Crystal & Case & Theory & Remark & Minimum bond distance r$_{min}$(Cu–Cu) [Å] & d$_{max}$(Cu–Cu) [Å] & Length of the Cu-O bond to the adsorbed species [Å] \\
\hline
clean Cu(100) & surface Cu atom (bonded to 8 Cu, and to O of the adsorbate; level with the adsorbate-free surface's top heavy atom; one of 6 alike) beside reacted H2O2 (split into 2 × OH (on Cu)), adsorbed at an areal density of 0.99/nm² & r²SCAN+rVV10 & other products may be lower & 2.47 & 2.59 & 2.15 \\